DFT results

Formula & Space group & Method & Sc$_3$Fe$_2$Cu–Zr$_3$Fe$_2$Cu mixing energy (P4/mmm endmembers as reference) [meV atom⁻¹] \\
\hline
ZrSc$_5$Fe$_4$Cu$_2$ & No. 139 & r²SCAN & -40.67 \\